Relaxed structures from a DFT study of one S atom on free-standing pristine graphene

They can include metastable forms, forms that only their symmetry keeps from distorting, and reference structures, such as a clean host or a free molecule. Many lattices were held, and may come from another functional. Learned potentials proposed many of the starting structures, and made any amorphous part.

A sheet (72 C and 1 S atoms, net moment 2 μB), relaxed in r2SCAN+rVV10:
73
Lattice="14.7365 0 0 -7.3683 12.7622 0 0 0 14" pbc="T T F"
C 1.227 0.71 5.457
C 3.683 0.71 5.465
C 6.139 0.709 5.468
C 8.595 0.709 5.468
C 11.052 0.71 5.464
C 13.507 0.711 5.455
C -0.002 1.42 5.452
C 2.455 1.419 5.462
C 4.911 1.418 5.467
C 7.367 1.418 5.469
C 9.823 1.419 5.467
C 12.279 1.419 5.46
C -0.001 2.837 5.458
C 2.455 2.837 5.464
C 4.911 2.837 5.468
C 7.367 2.837 5.469
C 9.824 2.837 5.467
C 12.28 2.837 5.463
C -1.229 3.546 5.462
C 1.227 3.546 5.463
C 3.683 3.546 5.467
C 6.139 3.546 5.469
C 8.595 3.546 5.468
C 11.051 3.546 5.466
C -1.229 4.964 5.466
C 1.227 4.963 5.466
C 3.683 4.964 5.468
C 6.139 4.964 5.469
C 8.595 4.964 5.469
C 11.051 4.964 5.468
C -2.457 5.673 5.468
C -0.001 5.673 5.467
C 2.455 5.673 5.468
C 4.911 5.673 5.469
C 7.367 5.673 5.469
C 9.823 5.673 5.468
C -2.457 7.091 5.468
C -0.001 7.091 5.468
C 2.455 7.091 5.469
C 4.911 7.091 5.469
C 7.367 7.091 5.468
C 9.823 7.091 5.468
C -3.685 7.8 5.468
C -1.229 7.8 5.469
C 1.227 7.8 5.469
C 3.683 7.8 5.469
C 6.139 7.8 5.467
C 8.595 7.8 5.467
C -3.685 9.218 5.467
C -1.229 9.218 5.469
C 1.227 9.218 5.469
C 3.683 9.218 5.468
C 6.14 9.218 5.465
C 8.595 9.218 5.464
C -4.913 9.926 5.464
C -2.457 9.927 5.468
C -0.001 9.927 5.469
C 2.455 9.927 5.469
C 4.911 9.927 5.466
C 7.367 9.926 5.46
C -4.913 11.344 5.461
C -2.457 11.345 5.467
C -0.001 11.345 5.469
C 2.455 11.345 5.468
C 4.911 11.344 5.464
C 7.368 11.343 5.453
C -6.141 12.053 5.455
C -3.685 12.053 5.465
C -1.229 12.054 5.469
C 1.227 12.054 5.469
C 3.683 12.054 5.465
C 6.139 12.053 5.458
S 7.352 12.734 8.548

A sheet (72 C and 1 S atoms), relaxed in r2SCAN+rVV10:
73
Lattice="14.7365 0 0 -7.3683 12.7622 0 0 0 14" pbc="T T F"
C 6.14 0.708 5.833
C 8.594 0.708 5.833
C 4.912 1.416 5.848
C 7.367 1.418 5.828
C 9.822 1.416 5.849
C 4.91 2.833 5.847
C 7.367 2.835 5.827
C 9.824 2.833 5.848
C 6.137 3.544 5.83
C 8.596 3.543 5.831
C 3.68 4.964 5.845
C 6.138 4.962 5.827
C 8.596 4.962 5.828
C 11.054 4.964 5.849
C -2.457 5.674 5.85
C 2.454 5.675 5.846
C 4.908 5.672 5.829
C 7.367 5.672 5.824
C 9.826 5.672 5.832
C -2.457 7.092 5.834
C -0.001 7.093 5.842
C 2.454 7.092 5.831
C 4.91 7.091 5.825
C 7.367 7.092 5.828
C 9.824 7.091 5.828
C -3.685 7.8 5.829
C -1.229 7.801 5.833
C 1.226 7.801 5.831
C 3.682 7.8 5.826
C 6.138 7.802 5.83
C 8.596 7.801 5.832
C -3.684 9.217 5.834
C -1.229 9.218 5.827
C 1.226 9.218 5.826
C 3.681 9.217 5.832
C 6.137 9.22 5.847
C 8.597 9.219 5.849
C -4.911 9.926 5.85
C -2.456 9.926 5.834
C -0.002 9.927 5.826
C 2.453 9.926 5.831
C 4.908 9.926 5.848
C -2.456 11.344 5.844
C -0.002 11.344 5.827
C 2.453 11.343 5.842
C -1.228 12.053 5.833
C 1.225 12.052 5.832
C 3.686 0.706 5.878
C 11.048 0.706 5.878
C 2.461 1.413 5.933
C 12.273 1.412 5.932
C 2.455 2.836 5.913
C 12.279 2.836 5.916
C 3.677 3.542 5.864
C 11.057 3.542 5.867
C -1.227 3.553 5.932
C 1.224 3.553 5.93
C -1.228 4.968 5.879
C 1.225 4.967 5.876
C -0.002 5.677 5.87
C 7.367 9.933 5.867
C -4.909 11.343 5.88
C 4.906 11.344 5.877
C 7.367 11.345 5.916
C -6.134 12.051 5.935
C -3.682 12.051 5.872
C 3.679 12.051 5.87
C 6.13 12.052 5.931
C 1.248 0.697 6.023
C 13.484 0.696 6.016
C -0.002 2.862 6.016
C -0.003 1.419 6.239
S 0.017 1.412 8.176

A sheet (72 C and 1 S atoms), relaxed in r2SCAN+rVV10:
73
Lattice="14.7365 0 0 -7.3683 12.7622 0 0 0 14" pbc="T T F"
C 2.494 2.889 5.832
C 1.253 3.606 5.832
C 3.723 3.576 5.842
C 1.234 5.013 5.842
C 3.705 4.99 5.849
C 2.467 5.705 5.85
C 2.52 1.488 6.02
C 0.026 2.928 6.021
C 4.95 2.85 5.978
C -0.008 5.713 5.978
C 4.934 5.677 5.986
C 2.448 7.112 5.987
C 4.952 1.438 6.109
C 6.182 3.548 6.074
C -1.233 5.008 6.11
C 6.169 4.967 6.08
C -0.02 7.129 6.075
C 4.909 7.077 6.146
C 1.216 7.827 6.08
C 3.673 7.791 6.146
C 3.713 0.745 6.175
C 7.407 2.838 6.242
C -1.214 3.589 6.176
C 7.39 5.666 6.248
C -1.248 7.835 6.242
C 1.21 9.235 6.248
C 6.173 0.729 6.256
C 1.317 0.844 6.314
C 7.413 1.424 6.316
C 0.071 1.563 6.314
C 8.641 3.537 6.331
C 8.625 4.957 6.312
C 11.071 4.973 6.34
C -2.458 5.712 6.256
C -2.475 7.133 6.316
C -1.259 9.253 6.331
C -0.021 9.949 6.312
C -1.231 12.076 6.339
C 12.336 2.839 6.446
C 11.094 3.546 6.418
C 9.84 5.681 6.368
C 7.368 7.073 6.414
C 6.119 7.747 6.42
C 3.647 9.174 6.42
C 2.439 9.919 6.414
C -2.478 11.382 6.417
C -0.002 11.363 6.368
C -3.711 12.104 6.446
C 8.643 0.711 6.479
C 9.874 2.826 6.465
C 9.822 7.105 6.464
C -3.707 7.841 6.479
C -2.491 9.966 6.464
C 1.241 12.06 6.464
C 9.896 1.401 6.595
C 8.586 7.8 6.584
C -3.737 9.272 6.595
C 2.46 11.337 6.583
C 11.126 0.686 6.834
C 13.722 0.897 6.84
C 12.393 1.426 6.77
C -4.971 9.98 6.834
C -4.963 11.447 6.77
C -6.086 12.333 6.84
C 6.075 9.085 6.851
C 8.561 9.188 6.909
C 4.829 9.805 6.85
C 3.674 12.009 6.909
C 7.274 9.698 7.281
C 4.76 11.15 7.281
S 7.198 12.47 8.031
C 7.017 10.751 8.168
C 5.8 11.454 8.168
